Compound  Space group  Theory  Remark  Result
Bi3GaO6  P21/c  r²SCAN  -  effective mass of electrons at an angle of 16° to the crystallographic c axis 0.51 m_0; electron effective mass at 16° from the normal to the bc plane 1.2 m_0; effective electron mass in the b direction 2.1 m_0
Al4Ba2Ga3Si  P-4m2  r²SCAN  metallic, and in good metals electrons carry most of the heat  ratio of bulk modulus to shear modulus 1.42; P-wave velocity VP 4.92 km/s; vt 2.97 km/s; average sound velocity 3.28 km/s; θD 346 K; κph,min 0.76 W/mK
FePt3  Pmmn  r²SCAN  -  computed VBM–CBM gap 0.00 eV
Co2PdSe4  C2/m  r²SCAN  -  average Bader volume per Co atom 10.3 Å^3; average Bader volume per Pd atom 16.4 Å^3; average Bader volume per Se atom 21.8 Å^3